DFT results

trigonal Te (P3221) (+1.6% uniaxial strain along [1-100]) was studied in revPBE, where its strain energy E_s equals 1.001 meV/atom and its uniaxial normal stress (compression negative) equals 0.089 GPa.